[DFT (PBEsol)] intermetallic AcPdBi (#186): ΔHf = -0.91 eV/atom